Computed values

At the evGW0 from r²SCAN level, orthorhombic Li2S2O7 (Pnma) shows a smallest direct gap from eigenvalue self-consistent GW0 of 10.48 eV. According to evGW0 from r²SCAN, monoclinic H2S5 (dihydrogen pentasulfide) (C2/c) has a smallest direct gap from eigenvalue self-consistent GW0 of 4.87 eV. At the evGW0 from r²SCAN level, K3BAs2 (C2/c) shows a smallest direct gap from eigenvalue self-consistent GW0 of 3.32 eV.